DFT results

[PBE0-D3(BJ)//ωB97X-D3(BJ)] the gas-phase protolysis Si(CH3)3(N(CH3)2) + HI → SiI(CH3)3 + HN(CH3)2: reaction enthalpy at 298 K = -47.0 kJ/mol
[CCSD(T)//PBE0-D3(BJ)] gas-phase reaction CHF3 → CF3 + H (remark: not checked against measurements): reaction enthalpy at 298 K = 446.9 kJ/mol
[RPBE//PBE0-D3(BJ)] gas-phase reaction Al(CH3CH(CH2)CH3)2(hfac) → Al(CF2C(O)CHC(CF3)O)(CH3CH(CH2)CH3) + CH3CH(CH2F)CH3, hfac: hexafluoroacetylacetonate (remark: not checked against measurements): reaction enthalpy at 298 K = 58.5 kJ/mol
[ωB97M-V//PBE0-D3(BJ)] the gas-phase reaction CHCCHCCCHCHO → CHCCHCCCHCO + H (remark: not checked against measurements): reaction enthalpy at 298 K = 299.4 kJ/mol
[r²SCAN-D4//PBE0-D3(BJ)] the gas-phase reaction Mo(iPrCp)2H2 + H2 → Mo(iPrCp)H3 + iPrCpH (remark: not checked against measurements; a ground state's spin is unsure): reaction enthalpy at 298 K = 314.9 kJ/mol
[ωB97M-V//ωB97X-D3(BJ)] the gas-phase insertion NbCl5 + SiF2 → Nb(SiClF2)Cl4 (remark: this method missed its lab check on transition metals' reaction enthalpies): reaction enthalpy at 298 K = -131.3 kJ/mol, Gibbs energy of reaction at 100 °C and 1 bar = -70.1 kJ/mol, Gibbs energy of reaction at 200 °C and 1 bar = -53.1 kJ/mol, Gibbs energy of reaction at 300 °C and 1 bar = -36.2 kJ/mol, Gibbs energy of reaction at 400 °C and 1 bar = -19.5 kJ/mol
[ωB97M(2)//PBE0-D3(BJ)] gas-phase reaction Al(dmap)I2 → Al(CH3N(CH2)CH3)I2 + CH3CHO, dmap: 1-dimethylamino-2-propoxide (remark: not checked against measurements): reaction enthalpy at 298 K = 269.3 kJ/mol
[rev-vdW-DF2//PBE0-D3(BJ)] gas-phase reaction MoOF4 → MoOF3 + F: reaction enthalpy at 298 K = 494.5 kJ/mol
[r²SCAN-D4//PBE0-D3(BJ)] gas-phase reaction BH2N(CH3)2 → CH3NCH2 + BH3 (remark: not checked against measurements): reaction enthalpy at 298 K = 266.4 kJ/mol
[PBE0-D3(BJ)//ωB97X-D3(BJ)] insertion NbF5(g) + SiH2(g) → Nb(SiH2F)F4(g) (remark: the same calculation in ωB97M-V missed its lab check on transition metals' reaction enthalpies): reaction enthalpy at 298 K = -204.2 kJ/mol
[ωB97M-V//PBE0-D3(BJ)] gas-phase reaction SnH3(NEt2) → SnH2 + HNEt2 (remark: not checked against measurements): reaction enthalpy at 298 K = 61.6 kJ/mol, Gibbs energy of reaction at 298 K and 1 bar = 16 kJ/mol, Gibbs energy of reaction at 500 K and 1 bar = -16 kJ/mol, Gibbs energy of reaction at 700 K and 1 bar = -46 kJ/mol
[PW6B95-D3(BJ)//ωB97X-D3(BJ)] addition MoOF4(g) + HCl(g) → Mo(OH)ClF4(g) (remark: not checked against measurements): reaction enthalpy at 298 K = 55.9 kJ/mol
[r²SCAN-D4//PBE0-D3(BJ)] the gas-phase reaction SiF3(NHEt) → SiF3(NH2) + C2H4 (remark: not checked against measurements): reaction enthalpy at 298 K = 70.6 kJ/mol
[CCSD(T)//ωB97X-D3(BJ)] the gas-phase protolysis TiCl4 + (CH3)2NNH2 → Ti(CH3N(CH3)NH)Cl3 + HCl (remark: the same calculation in ωB97M-V missed its lab check on transition metals' reaction enthalpies): reaction enthalpy at 298 K = -18.3 kJ/mol
[PW6B95-D3(BJ)//ωB97X-D3(BJ)] gas-phase reaction Ru(C2H5)Cp(CO) + SiH(OSiH3)3 → RuH(Si(OSiH3)3)(C2H5)Cp(CO), second reactant: a molecular model of a hydride; surface modeled: silica (remark: not checked against measurements; the bond is only partly broken in the product): reaction enthalpy at 298 K = -105.2 kJ/mol
[r²SCAN-D4//ωB97X-D3(BJ)] exchange reaction Al(CH3)2Cl(g) + Zn(C2H5)2(g) → Al(C2H5)(CH3)Cl(g) + Zn(C2H5)(CH3)(g) (remark: not checked against measurements): reaction enthalpy at 298 K = -2.4 kJ/mol